First-principles data

Ga2Zr5Ge in I4/mcm, no. 140; DFT (r2SCAN); net magnetic moment: 0.5 μB per atom